CoMnF₄ (space group #65), uniaxially strained by -1.6% along [100] by MACE-MPA-0 (machine-learned potential) -> strain energy per atom 1.245 meV/atom, σ (uniaxial, tension positive) -1.892 GPa
gray selenium (Se), (0001) biaxial strain, ε = -3.6% by MACE-MPA-0+D3(BJ) (machine-learned potential) (remark: doubtful: it relaxed to a cell whose proportions differ from the given one's by over 8%) -> strain energy per atom 5.271 meV/atom, half-trace of the in-plane stress tensor (compression negative) -0.805 GPa